DFT results

Calculations on a vacant oxygen site in HfTiO4 [#13] (4g site at (0.24, 0.08, 0.59)) with DFT-HSE06 (remark: further charges may be stable) yield a (+/0) charge transition level below the CBM of 0.68 eV.
With r2SCAN with HSE06 band edges, we obtain for gold on the barium site in BaAuSF [#67] (remark: further charges may be stable) a (2-/3-) charge transition level below the CBM of 0.15 eV.
With r2SCAN with HSE06 band edges, we obtain for titanium-site niobium in orthorhombic La2TiO5 a (+/0) charge transition level below the CBM of 0.70 eV.
With DFT-HSE06, we obtain for Cu on Si's site in stannite Cu2HgSiTe4 [I-42m] (remark: further charges may be stable) a (-/2-) charge transition level below the CBM of 0.42 eV.
With r2SCAN with HSE06 band edges, we obtain for O on N's site in Ba2VN3 [Cmce] (site 8f at 0 0.1 0.37) (remark: further charges may be stable) a (+/0) charge transition level below the CBM of 0.04 eV.
With DD-RSH-CAM, we obtain for tungsten-site vanadium in La2W2O9 [#2] (2i site at (0.34, 0.35, 0.8)) a (-/2-) charge transition level below the CBM of 2.14 eV.
With r2SCAN with HSE06 band edges, we obtain for zirconium-site niobium in wurtsalt ZnZrN2 [#156] (remark: further charges may be stable) a (+/0) charge transition level below the CBM of 0.82 eV and a (0/-) charge transition level below the CBM of 0.52 eV.
Calculations on a selenium substitutional in black P [#64] with DFT-HSE06 yield a (+/0) charge transition level below the CBM of 0.38 eV, a (0/-) charge transition level above the VBM of 0.48 eV and a (0/-) charge transition level below the CBM of 0.06 eV.
With r2SCAN with HSE06 band edges, we obtain for vanadium-site molybdenum in Ba5V3O12F [#176] a (0/-) charge transition level below the CBM of 0.40 eV.
Calculations on a copper interstitial in MoO3 [#33] with r2SCAN with HSE06 band edges (remark: further charges may be stable) yield a (3+/2+) charge transition level below the CBM of 1.52 eV.
With r2SCAN with HSE06 band edges, we obtain for zinc-site iron in LaZnSbO [#129] a (0/-) charge transition level below the CBM of 0.08 eV.
With r2SCAN with HSE06 band edges, we obtain for Cr on Ni's site in La2MgNiO6 [R-3] a (0/-) charge transition level below the CBM of 0.35 eV.
Calculations on barium-site lanthanum in BaSn2O3 [#15] with r2SCAN with HSE06 band edges (remark: further charges may be stable) yield a (+/0) charge transition level below the CBM of 0.11 eV.
Calculations on a hafnium self-interstitial in pyrochlore La2Hf2O7 [#227] with r2SCAN with HSE06 band edges (remark: further charges may be stable) yield a (2+/2-) charge transition level below the CBM of 1.36 eV.
With DFT-HSE06, we obtain for oxygen-site chlorine paired with zirconium-site silicon in monoclinic ZrO2 [#14] a (+/-) charge transition level below the CBM of 0.39 eV.
With DFT-HSE06, we obtain for tin-site neodymium in Sn2O(SO4) [#114] (Wyckoff position 8e at (0.01, 0.16, 0.13)) (remark: 4f levels left out) a (+/3-) charge transition level below the CBM of 1.01 eV.